{"formula": "surface of amorphous InGaZnO4, initially bare, where 3.4 O per nm² are each replaced by 2 F", "case": "recoil ejection of ZnF from the surface, kick along the outward normal to the group ZnF as a whole with ligands that it shared with its neighbours, which has 2 Zn-O, 2 Zn-F and 1 F-Ga bonds to the surface and whose Zn lies 1.20 Å below the highest atom, 1.16 nm² cell at 0 K", "xc": "r²SCAN", "remark": "a learned potential made the glass", "mean Bader charge on the bonded F neighbors before the kick [e]": -0.76, "mean Bader charge on the bonded Ga neighbors before the kick [e]": 2.03, "mean Bader charge on the bonded O neighbors before the kick [e]": -1.27}
{"formula": "amorphous phase of Ru45Ta30N25", "case": "quenched from the liquid, stationary atoms", "xc": "PBEsol + Kubo-Greenwood", "remark": "the same calculation in r2SCAN missed its lab check on glasses; a learned potential made the glass", "ρ_res [μΩ-cm]": 177}
{"formula": "rhombohedral lanthanum aluminate", "case": "Cr_Al, lowest-energy configuration for each charge state", "xc": "DD-r2SCAN", "remark": "rough, as the host's stress is far from linear; not checked against measurements", "relaxation volume in charge state +1 with the Fermi level at the valence band maximum [Å³]": 1.9, "relaxation volume in charge state +1 with the Fermi level at the conduction band minimum [Å³]": 0.6}
{"formula": "m-hafnium oxide", "case": "Pb_Hf, q = -1, S = 1/2, approximately C1 symmetry", "xc": "r2SCAN on HSE06 geometries", "remark": "this charge is never the stable one", "sum of Hf atomic spin populations [electrons]": 0.04, "sum of O atomic spin populations [electrons]": 0.63, "sum of Pb atomic spin populations [electrons]": 0.32}
{"formula": "4-atom silver nucleus on the surface of monolayer MoSe2", "case": "energetically best mounded or standing shape", "xc": "r2SCAN+rVV10", "d_min(Ag-Ag) in the cluster [Å]": 2.62, "min. distance to a surface selenium atom [Å]": 2.61, "net Bader charge of the cluster [e]": 0.32, "μ_spin(cluster), Hirshfeld [μB]": 0.0, "metal–support adhesion energy of the whole cluster, with the free cluster held in its adsorbed shape (positive if bound) [eV]": 2.01}
{"formula": "a-GaZnO (Ga:Zn = 2:1)", "case": "O atom (bonded to 2 Ga and 2 Zn; 3.15 Å from the defect) at interstitial H (charge +1; as a hydroxyl; nearest metals Zn at 2.4 Å, Ga at 2.5 Å, Ga at 2.8 Å, Ga at 2.8 Å and Ga at 2.9 Å)", "xc": "LAK on r2SCAN geometries", "remark": "such values missed their lab check; a learned potential made the glass; includes a lasting rearrangement of the glass; the sign means little, as η is near 1", "NQCC C_Q for ¹⁷O [MHz]": 3.72}
{"formula": "gas-phase reaction GeCl3NH2 + NH3 → GeCl2(NH2)2 + HCl", "xc": "ωB97X-D3(BJ)", "activation entropy ΔS‡ at 298 K and 1 bar for the singlet pathway from isolated reactants [J/(mol K)]": -162.9, "ΔE_ZPE (singlet TS minus separated reactants) [kJ/mol]": 5.3}
{"formula": "bare Ir(111)", "case": "band of the umbrella of CH3 bonded to C (one mode per cell) at the reacting site before the step Et* + H* → C2H6 (earlier: C2H6 dissociates at a bond to H), 1.0 nm² cell", "xc": "rev-vdW-DF2", "remark": "not checked against measurements", "IR intensity per cell with the field normal to the surface [km/mol]": 0.4}